Computed values

An O atom (in CO2; bonded to C, and to Hf of the surface) of reacted CO2 (turned into CH2NO2 (with NH2 from the slab, on Hf)) on aminated (001) surface of monoclinic HfO₂ with 3.8 bridging NH₂ and 3.8 bridging OH groups per nm² (0.95 nm⁻² coverage) was studied in PBEsol ΔSCF on r2SCAN+rVV10 geometries (remark: its lab check passed, but had no case like this; the surface is metastable, as it has a lower form; other products may be lower), where its core-level O 1s binding energy (from the vacuum level of the adsorbate-free surface, calibrated to one measured line) equals 536.45 eV and its core-level O 1s binding-energy shift (relative to the substrate's own line) equals 1.64 eV.